crystal & space group & system & method & remark & result \\
\hline
monoclinic LiBiO$_{2}$(OH)$_{2}$ & C2/m, no. 12 & scheme: MBD-FI, parts: layers & HSE06 without dispersion (on r2SCAN+rVV10's structures) & - & exfoliation energy (HSE06, no vdW correction) 28.3 meV/Å^2 \\
Cs12Ag6Bi5ICl36 & C2/m & (13-1) surface & r2SCAN meta-GGA & - & surface formation energy 0.16 J/m² \\
ReSi4V & P6422 & (11-22) surface & r2SCAN meta-GGA & - & workfunction 4.47 eV \\
cubic intermetallic ZrTaOs$_{2}$ & Fm-3m, no. 225 & - & r2SCAN+rVV10 & - & modulus of rigidity (G) 72 GPa; Young's modulus E 199 GPa \\
alpha-Zr$_{5}$Si$_{4}$ & - & - & r2SCAN meta-GGA & - & degree of elongation of the equilibrium particle shape 1.03; flatness of the Wulff polyhedron 1; percentage area of the main crystallographic form in the equilibrium habit 30 %; weighted surface energy of the Wulff shape 1.95 J/m²; formation energy E$_{f}$ of 5 nm NPs -0.673 eV per atom; sphericity of the Wulff shape 0.97 \\
TlZr2AsSe2 & R3m & - & r2SCAN+rVV10 & - & net spin moment 0.00 Bohr magnetons per atom \\
NaRuO3 & R-3 & - & r2SCAN meta-GGA & - & crystal density 4.66 g/cm^3; E$_{compound}$ − E$_{competing}$ phases -23 meV atom⁻¹; cohesive energy of the solid 4.59 eV per atom \\
orthorhombic cadmium thioaluminate & Pnma, no. 62 & - & r2SCAN meta-GGA & - & modulus of rigidity (G) 19 GPa; Young's modulus E 50 GPa \\
MgCrB4 & Immm & - & r2SCAN meta-GGA & - & average volume per atom 8.5 Å³/atom \\
orthorhombic Sr$_{3}$Pd$_{4}$H$_{11}$ (strontium palladium hydride) & Fmm2, no. 42 & - & r2SCAN meta-GGA & - & average volume per atom 11.7 Å³/atom \\
monoclinic Rb$_{2}$CuVTe$_{2}$Se$_{2}$ & C2/c, no. 15 & - & DFT (PBEsol) & - & crystal density 4.62 g/cm^3; E$_{compound}$ − E$_{competing}$ phases 2 meV atom⁻¹ \\
Hf18C14Bi6NI & P31m & - & r2SCAN meta-GGA & - & crystal density 11.25 g/cm^3; E$_{compound}$ − E$_{competing}$ phases 36 meV atom⁻¹; cohesive energy of the solid 6.97 eV per atom; electronic density of states at the Fermi level N(E$_{F}$) 0.21 per eV per atom \\
Ba4Zr3TiO12 & P4/mmm & - & r2SCAN meta-GGA & - & energy to create one oxygen vacancy on a crystal facet 5.59 eV \\
tetragonal intermetallic NbIr$_{2}$ & P4/mcc, no. 124 & - & r2SCAN+rVV10 & - & E$_{form}$ -0.17 eV per atom \\
hexagonal intermetallic WMnIr$_{6}$ & P-6m2, no. 187 & - & r2SCAN meta-GGA & - & compression modulus 333 GPa \\
orthorhombic Ti$_{4}$O (titanium oxide) & Pmmm, no. 47 & - & r2SCAN meta-GGA & - & calculated bandgap 0.00 eV \\
PbTeO4 & C2/c & - & r2SCAN+rVV10 & - & average volume per atom 13.2 Å³/atom \\
trigonal Cs$_{4}$VMo$_{3}$(SO$_{4}$)$_{8}$ & P-3, no. 147 & - & r2SCAN+U & the magnetic order is undecided & maximum magnetic moment on an individual atom 1.80 Bohr magnetons; saturation magnetization 0.17 T; energy advantage of parallel spin alignment over the best alternative arrangement 0.0 meV per magnetic atom \\
monoclinic Ti$_{18}$Al$_{5}$Sn$_{7}$N$_{9}$ (titanium aluminum tin nitride) & Cm, no. 8 & - & r2SCAN meta-GGA & - & compression modulus 144 GPa \\
cubic CaNi$_{6}$InN$_{2}$ (calcium nickel indium nitride) & Fm-3m, no. 225 & V$_{N}$ (q = 0) & r2SCAN meta-GGA & - & vacancy-induced change in total magnetic moment 0.00 Bohr magnetons \\
trigonal CsRb$_{2}$As$_{2}$Cl$_{9}$ & P-3m1, no. 164 & - & r2SCAN+rVV10 & - & E$_{form}$ -1.57 eV per atom \\
AlSiSe & R-3m & - & r2SCAN+rVV10 & - & crystal density 3.17 g/cm^3; E$_{compound}$ − E$_{competing}$ phases -18 meV atom⁻¹; cohesive energy of the solid 4.33 eV per atom \\
Nb2Mo2MnBeAlSi & P4/mbm & - & r2SCAN meta-GGA & - & modulus of rigidity (G) 124 GPa; Young's modulus E 305 GPa \\
orthorhombic Li$_{3}$FeAl$_{2}$O$_{6}$ (lithium iron aluminum oxide) & Pna2$_{1}$, no. 33 & - & r2SCAN+U & - & maximum magnetic moment on an individual atom 3.80 Bohr magnetons; saturation magnetization 0.00 T; energy advantage of parallel spin alignment over the best alternative arrangement -2 meV per magnetic atom \\